Crystal, Case, Functional, Remark, Result
isolated system of one neutral chlorine atom and one neutral osmium atom, "lowest state found, impact parameter b = 0, vs. Ecm", scalar-relativistic LDA, not checked against measurements, distance of closest approach r0 at E = 300 eV 0.826 Å; distance of closest approach r0 at E = 1000 eV 0.594 Å; distance of closest approach r0 at E = 3000 eV 0.4204 Å
isolated system of one neutral neon atom and one neutral barium atom, "lowest state found, impact parameter b = 0, vs. Ecm", scalar-relativistic ωB97M-V, not checked against measurements; the basis may hold a barely bound electron too tightly, distance of closest approach r0 at E = 3000 eV 0.340 Å
isolated system of one neutral sodium atom and one neutral phosphorus atom, "lowest state found, impact parameter b = 0, vs. Ecm", scalar-relativistic MP2, not checked against measurements, distance of closest approach r0 at E = 1000 eV 0.363 Å; distance of closest approach r0 at E = 3000 eV 0.2232 Å
isolated system of one neutral beryllium atom and one neutral barium atom, "lowest state found, impact parameter b = 0, vs. Ecm", scalar-relativistic PBE0, not checked against measurements, distance of closest approach r0 at E = 1 eV 2.180 Å; distance of closest approach r0 at E = 3 eV 1.875 Å; distance of closest approach r0 at E = 10 eV 1.491 Å; distance of closest approach r0 at E = 30 eV 1.185 Å; distance of closest approach r0 at E = 100 eV 0.857 Å; distance of closest approach r0 at E = 300 eV 0.605 Å
isolated system of one neutral nitrogen atom and one neutral lutetium atom, "lowest state found, impact parameter b = 0, vs. Ecm", scalar-relativistic MP2, "not checked against measurements; less sure, as one determinant describes the pair poorly", distance of closest approach r0 at E = 1 eV 1.391 Å; distance of closest approach r0 at E = 3 eV 1.339 Å; distance of closest approach r0 at E = 10 eV 1.214 Å; distance of closest approach r0 at E = 30 eV 1.047 Å
isolated system of one neutral rubidium atom and one neutral bismuth atom, "lowest state found, impact parameter b = 0, vs. Ecm", scalar-relativistic CCSD(T), not checked against measurements, distance of closest approach r0 at E = 300 eV 0.993 Å; distance of closest approach r0 at E = 1000 eV 0.734 Å; distance of closest approach r0 at E = 3000 eV 0.530 Å
isolated system of one neutral magnesium atom and one neutral gallium atom, "lowest state found, impact parameter b = 0, vs. Ecm", scalar-relativistic LDA, not checked against measurements, distance of closest approach r0 at E = 1000 eV 0.4499 Å; distance of closest approach r0 at E = 3000 eV 0.2978 Å
isolated system of one neutral iron atom and one neutral iodine atom, "lowest state found, impact parameter b = 0, vs. Ecm", scalar-relativistic Hartree-Fock, not checked against measurements, distance of closest approach r0 at E = 1000 eV 0.622 Å; distance of closest approach r0 at E = 3000 eV 0.4466 Å
isolated system of one neutral silicon atom and one neutral chromium atom, "lowest state found, impact parameter b = 0, vs. Ecm", scalar-relativistic MP2, "not checked against measurements; less sure, as one determinant describes the pair poorly", distance of closest approach r0 at E = 300 eV 0.674 Å
isolated system of one neutral silicon atom and one neutral barium atom, "lowest state found, impact parameter b = 0, vs. Ecm", scalar-relativistic PBE0, not checked against measurements, distance of closest approach r0 at E = 1000 eV 0.565 Å; distance of closest approach r0 at E = 3000 eV 0.3793 Å
isolated system of one neutral nickel atom and one neutral tin atom, "lowest state found, impact parameter b = 0, vs. Ecm", scalar-relativistic Hartree-Fock, not checked against measurements, distance of closest approach r0 at E = 1000 eV 0.620 Å; distance of closest approach r0 at E = 3000 eV 0.4481 Å
isolated system of one neutral neon atom and one neutral aluminum atom, "lowest state found, impact parameter b = 0, vs. Ecm", scalar-relativistic r2SCAN, not checked against measurements, distance of closest approach r0 at E = 1 eV 1.882 Å; distance of closest approach r0 at E = 3 eV 1.531 Å; distance of closest approach r0 at E = 10 eV 1.233 Å; distance of closest approach r0 at E = 30 eV 1.006 Å; distance of closest approach r0 at E = 100 eV 0.777 Å; distance of closest approach r0 at E = 300 eV 0.535 Å
isolated system of one neutral yttrium atom and one neutral tungsten atom, "lowest state found, impact parameter b = 0, vs. Ecm", scalar-relativistic Hartree-Fock, "not checked against measurements; lacks spin-orbit coupling, which matters here", distance of closest approach r0 at E = 3 eV 2.068 Å; distance of closest approach r0 at E = 10 eV 1.719 Å; distance of closest approach r0 at E = 30 eV 1.465 Å; distance of closest approach r0 at E = 100 eV 1.185 Å
isolated system of one neutral chlorine atom and one neutral krypton atom, "lowest state found, impact parameter b = 0, vs. Ecm", scalar-relativistic PBE0, not checked against measurements, distance of closest approach r0 at E = 1 eV 2.236 Å; distance of closest approach r0 at E = 3 eV 1.983 Å; distance of closest approach r0 at E = 10 eV 1.666 Å; distance of closest approach r0 at E = 30 eV 1.356 Å; distance of closest approach r0 at E = 100 eV 1.054 Å; distance of closest approach r0 at E = 300 eV 0.779 Å
isolated system of one neutral molybdenum atom and one neutral rhodium atom, "lowest state found, impact parameter b = 0, vs. Ecm", scalar-relativistic LDA, not checked against measurements, distance of closest approach r0 at E = 1 eV 1.622 Å; distance of closest approach r0 at E = 3 eV 1.577 Å; distance of closest approach r0 at E = 10 eV 1.476 Å; distance of closest approach r0 at E = 30 eV 1.325 Å; distance of closest approach r0 at E = 100 eV 1.113 Å; distance of closest approach r0 at E = 300 eV 0.905 Å
isolated system of one neutral carbon atom and one neutral tin atom, "lowest state found, impact parameter b = 0, vs. Ecm", scalar-relativistic Hartree-Fock, not checked against measurements, distance of closest approach r0 at E = 1000 eV 0.4261 Å; distance of closest approach r0 at E = 3000 eV 0.2714 Å
an isolated pair of neutral B and Ti atoms, "lowest electronic state found, head-on collision, by centre-of-mass energy", scalar-relativistic CCSD(T), not checked against measurements, distance of closest approach r0 at E = 1 eV 1.423 Å; distance of closest approach r0 at E = 3 eV 1.310 Å; distance of closest approach r0 at E = 10 eV 1.119 Å; distance of closest approach r0 at E = 100 eV 0.701 Å; distance of closest approach r0 at E = 300 eV 0.4964 Å; distance of closest approach r0 at E = 1000 eV 0.3066 Å
isolated system of one neutral argon atom and one neutral bromine atom, "lowest state found, impact parameter b = 0, vs. Ecm", scalar-relativistic MP2, not checked against measurements, distance of closest approach r0 at E = 1 eV 2.334 Å; distance of closest approach r0 at E = 3 eV 2.037 Å; distance of closest approach r0 at E = 10 eV 1.691 Å; distance of closest approach r0 at E = 30 eV 1.361 Å; distance of closest approach r0 at E = 100 eV 1.054 Å; distance of closest approach r0 at E = 300 eV 0.780 Å
isolated system of one neutral arsenic atom and one neutral zirconium atom, "lowest state found, impact parameter b = 0, vs. Ecm", scalar-relativistic LDA, not checked against measurements, distance of closest approach r0 at E = 1000 eV 0.617 Å; distance of closest approach r0 at E = 3000 eV 0.4391 Å
isolated system of one neutral oxygen atom and one neutral potassium atom, "lowest state found, impact parameter b = 0, vs. Ecm", scalar-relativistic LDA, not checked against measurements, distance of closest approach r0 at E = 1000 eV 0.3486 Å; distance of closest approach r0 at E = 3000 eV 0.2135 Å
isolated system of one neutral nickel atom and one neutral antimony atom, "lowest state found, impact parameter b = 0, vs. Ecm", scalar-relativistic Hartree-Fock, not checked against measurements, distance of closest approach r0 at E = 3000 eV 0.4502 Å
an isolated pair of neutral Mg and In atoms, "lowest electronic state found, head-on collision, by centre-of-mass energy", scalar-relativistic PBE0, not checked against measurements, distance of closest approach r0 at E = 1000 eV 0.520 Å; distance of closest approach r0 at E = 3000 eV 0.3496 Å
isolated system of one neutral silver atom and one neutral antimony atom, "lowest state found, impact parameter b = 0, vs. Ecm", scalar-relativistic r2SCAN, not checked against measurements, distance of closest approach r0 at E = 1 eV 2.020 Å; distance of closest approach r0 at E = 3 eV 1.912 Å; distance of closest approach r0 at E = 10 eV 1.719 Å; distance of closest approach r0 at E = 30 eV 1.495 Å; distance of closest approach r0 at E = 100 eV 1.229 Å; distance of closest approach r0 at E = 300 eV 0.977 Å
isolated system of one neutral iron atom and one neutral iridium atom, "lowest state found, impact parameter b = 0, vs. Ecm", scalar-relativistic CCSD(T), "not checked against measurements; lacks spin-orbit coupling, which matters here", distance of closest approach r0 at E = 1 eV 1.732 Å; distance of closest approach r0 at E = 3 eV 1.649 Å; distance of closest approach r0 at E = 10 eV 1.494 Å; distance of closest approach r0 at E = 30 eV 1.289 Å; distance of closest approach r0 at E = 100 eV 1.064 Å